Computed values

When monoclinic BaH2O7Br2 (space group C2/c) is calculated with DFT-HSE06, the energy of formation is -0.75 eV per atom. Experiment gives it a formation enthalpy of -1003 kJ/mol (monoclinic).
We ran DFT (LDA) on monoclinic MnW3B8 (space group Pm) (remark: doubtful: it includes the strain energy of another functional's geometry) and found that its energy of formation is -0.33 eV per atom.
When monoclinic Sn2PtSe6 (space group C2/m) is calculated with DFT-r2SCAN (remark: doubtful: it includes the strain energy of another functional's geometry), the energy of formation is -0.46 eV per atom.
When monoclinic ordered Cu2Zn0.5Hg0.5SnSe3Te (space group Cm) is calculated with DFT-r2SCAN, the energy of formation is -0.35 eV per atom.
When Cs3RbIr2Cl2Br10 (space group Pmm2) is calculated with DFT (LDA) (remark: doubtful: it includes the strain energy of another functional's geometry), the energy of formation is -1.38 eV per atom.
When trigonal Mo2Zn (space group P-3m1) is calculated with DFT-PBEsol, the energy of formation is 0.08 eV per atom.
When tetragonal BaIn2Ir4Sn4 (space group I-42m) is calculated with r²SCAN+D3(BJ), the energy of formation is -0.47 eV per atom.
When rhombohedral La3SO3 (space group R-3) is calculated with DFT-PBEsol, the energy of formation is -3.13 eV per atom.
When tetragonal V4CrTe4 (space group I4/m) is calculated with DFT-PBEsol, the energy of formation is -0.27 eV per atom.
When tetragonal LaPdSb2 (space group P4/nmm) is calculated with DFT-r2SCAN (remark: doubtful: it includes the strain energy of another functional's geometry), the energy of formation is -0.98 eV per atom.
We ran DFT-r2SCAN on monoclinic ordered Sc2Te2.25Se0.75 (space group Pm) and found that its energy of formation is -1.43 eV per atom.
When rhombohedral Sr2SbBr (space group R-3m) is calculated with BEEF-vdW, the energy of formation is -1.57 eV per atom.
We ran revTPSS on orthorhombic Rb2PdSe2 (space group Immm) (remark: doubtful: it includes the strain energy of another functional's geometry) and found that its energy of formation is -0.89 eV per atom.
We ran r²SCAN+D3(BJ) on a sheet of orthorhombic InSb3S6 (space group Cmc21) (1-layer) and found that its energy of formation is -0.31 eV per atom.
When monoclinic ScIrO4 (space group P21/c) is calculated with r²SCAN+rVV10, the energy of formation is -2.09 eV per atom.
We ran DFT-HSE06 on β-HfMo2O8 (space group C2/c) and found that its energy of formation is -2.43 eV per atom.
We ran DFT-HSE06 on orthorhombic Sc5ZrRu6 (space group Immm) (remark: doubtful: it includes the strain energy of another functional's geometry) and found that its energy of formation is -0.76 eV per atom.
When orthorhombic V2IrRh5 (space group Amm2) is calculated with DFT-PBEsol, the energy of formation is -0.43 eV per atom.
When tetragonal LaIrGa3 (space group I4mm) is calculated with SCAN+rVV10 (remark: doubtful: it includes the strain energy of another functional's geometry), the energy of formation is -0.79 eV per atom.
We ran r²SCAN+rVV10 on cubic ZrRuFeSn (space group F-43m) (remark: doubtful: it includes the strain energy of another functional's geometry) and found that its energy of formation is -0.35 eV per atom.
When trigonal Ru5Ir3AgCu (space group P3m1) is calculated with DFT-HSE06 (remark: doubtful), the energy of formation is 0.17 eV per atom.
When orthorhombic Mo8AlCdGe2C4 (space group Imm2) is calculated with DFT-HSE06 (remark: doubtful: it includes the strain energy of another functional's geometry), the energy of formation is -0.07 eV per atom.
We ran r²SCAN+D3(BJ) on monoclinic As4Se3SBr4 (space group Cm) and found that its energy of formation is -0.39 eV per atom.
We ran DFT-HSE06 on monoclinic CaLa2Ni4Ga2 (space group C2/m) (remark: doubtful: it includes the strain energy of another functional's geometry) and found that its energy of formation is -0.47 eV per atom.
We ran DFT-PBEsol on rhombohedral Cu6Se3SCl4 (space group R3) and found that its energy of formation is -0.19 eV per atom.
When triclinic SnGe2C3Si2 (space group P1) is calculated with RPA@r²SCAN, the energy of formation is 0.32 eV per atom.
When tetragonal WPt8 (space group I4/mmm) is calculated with DFT-r2SCAN, the energy of formation is -0.21 eV per atom.
We ran DFT-HSE06 on orthorhombic Sc2Ag3Ga2 (space group Cmmm) (remark: doubtful: it includes the strain energy of another functional's geometry) and found that its energy of formation is -0.35 eV per atom.
When orthorhombic Co2Al (space group Cmmm) is calculated with DFT-PBEsol, the energy of formation is -0.33 eV per atom.
When rhombohedral Mg3Bi2 (space group R-3c) is calculated with DFT-HSE06 (remark: doubtful: it includes the strain energy of another functional's geometry), the energy of formation is -0.28 eV per atom. In experiments on Mg3Bi2 (P-3m1), the formation enthalpy is -36.5 kcal/mol.
We ran DFT-HSE06 on tetragonal TiNbCN (space group I41md) (remark: doubtful: it includes the strain energy of another functional's geometry) and found that its energy of formation is -1.21 eV per atom.
We ran r²SCAN+rVV10 on tetragonal Ni5Ga2Si (space group I4/mmm) (remark: doubtful: it includes the strain energy of another functional's geometry) and found that its energy of formation is -0.36 eV per atom.